We ran r2SCAN with HSE06's shift on a-Si30.8Sr3.8O65.4 (remark: a learned potential made the glass) and found that its theoretical E_g (Tauc) is 7.08 eV and its refractive index at a wavelength of 633 nm is 1.501.
When amorphous germanium-antimony-tellurium (30 at.% Ge, 18 at.% Sb and 52 at.% Te) is calculated with r2SCAN with HSE06's shift (remark: a learned potential made the glass; this method failed a lab check: Tauc gap, between like materials), the theoretical E_g (Tauc) is 0.511 eV.
When a-Hf13.4Zr10.2La7.4Al4.2O64.7 is calculated with r2SCAN with HSE06's shift (remark: a learned potential made the glass), the theoretical E_g (Tauc) is 5.40 eV and the refractive index at a wavelength of 633 nm is 2.062.
We ran r2SCAN with HSE06's shift on a-Hf29.4Al6.5O55.1N9 (remark: a learned potential made the glass) and found that its theoretical E_g (Tauc) is 4.18 eV and its refractive index at a wavelength of 633 nm is 2.130.
When a-Sn23.8Zn9.3W2.5O64.4 is calculated with r2SCAN with HSE06's shift (remark: a learned potential made the glass), the theoretical E_g (Tauc) is 2.62 eV and the refractive index at a wavelength of 633 nm is 2.066.
When amorphous Sb22Si16Te62 is calculated with r2SCAN with HSE06's shift (remark: a learned potential made the glass; this method failed a lab check: Tauc gap, between like materials), the theoretical E_g (Tauc) is 0.932 eV.
We ran r2SCAN with HSE06's shift on a-B21.3Mg17Si4.3O57.4 (remark: a learned potential made the glass) and found that its theoretical E_g (Tauc) is 6.62 eV and its refractive index at a wavelength of 633 nm is 1.559.
When amorphous arsenic-tellurium-selenium (38 at.% As, 15 at.% Te and 47 at.% Se) is calculated with r2SCAN with HSE06's shift (remark: a learned potential made the glass; this method failed a lab check: Tauc gap, between like materials), the theoretical E_g (Tauc) is 1.32 eV.
When amorphous silver-antimony-selenium (20 at.% Ag, 28 at.% Sb and 52 at.% Se) is calculated with r2SCAN with HSE06's shift (remark: a learned potential made the glass; this method failed a lab check: Tauc gap, between like materials), the theoretical E_g (Tauc) is 1.13 eV.
When amorphous Si52La29Zr19 oxynitride with 35% N is calculated with r2SCAN with HSE06's shift (remark: a learned potential made the glass), the theoretical E_g (Tauc) is 4.15 eV and the refractive index at a wavelength of 633 nm is 2.028.
When amorphous Si70Al30 oxide is calculated with r2SCAN with HSE06's shift (remark: a learned potential made the glass), the theoretical E_g (Tauc) is 6.64 eV and the refractive index at a wavelength of 633 nm is 1.517.
We ran r2SCAN with HSE06's shift on a-Hf22.1La10Al3.6O64.4 (remark: a learned potential made the glass) and found that its theoretical E_g (Tauc) is 5.52 eV and its refractive index at a wavelength of 633 nm is 2.049.
We ran r2SCAN with HSE06's shift on a-La36.2Hf3.1O60.6 (remark: a learned potential made the glass) and found that its theoretical E_g (Tauc) is 4.88 eV and its refractive index at a wavelength of 633 nm is 2.094.
When a-Si31.3Ca3.1O65.6 is calculated with r2SCAN with HSE06's shift (remark: a learned potential made the glass), the theoretical E_g (Tauc) is 7.12 eV and the refractive index at a wavelength of 633 nm is 1.499.
We ran r2SCAN with HSE06's shift on amorphous Ti71Al29 oxide (remark: a learned potential made the glass) and found that its theoretical E_g (Tauc) is 4.12 eV and its refractive index at a wavelength of 633 nm is 2.204.
When amorphous silicon-selenium (16 at.% Si and 84 at.% Se) is calculated with r2SCAN with HSE06's shift (remark: a learned potential made the glass; this method failed a lab check: Tauc gap, between like materials), the theoretical E_g (Tauc) is 1.65 eV.